Crystal, Space group, Case, Method, Remark, Result
NiPtAl3, "P3m1, No. 156", -, LDA, -, electronic DOS in a window of about ±0.2 eV centered on the Fermi energy 0.207 states/eV per atom
Sc5N4P, C2/m, -1% uniaxial strain along [010], PET-OMAD-S (machine-learned potential), -, V/N 12.5 Å³ per atom
InGa3Se3S, "P3m1, No. 156", at 4 gigapascals, PET-OMat-S+D3(BJ) (machine-learned potential), without LO-TO splitting, highest-frequency Γ mode without LO–TO splitting 331 1/cm
Pb2RuTaO6, "P4/mmm, No. 123", -, PBEsol, -, formation energy per atom -1.70 eV atom⁻¹
NaCl-type LaP, -, "+3.6% shear, axes [110] and [001]", AM05, doubtful, electronic DOS in a window of about ±0.2 eV centered on the Fermi energy 0.118 states/eV per atom
Ni3Al2O6, "Pnnm, No. 58", -, PBE+U, -, lattice parameter along the a axis 4.918 Å; b 5.560 Å; lattice parameter c 8.807 Å
TiRuO4, P-421m, +0.5% biaxial strain in the (100) plane, MACE-MPA-0 (machine-learned potential), -, V/N 10.8 Å³ per atom
TbH2, "Fm-3m, No. 225", -, LAK, not the ground state, calculated bandgap energy 0.00 eV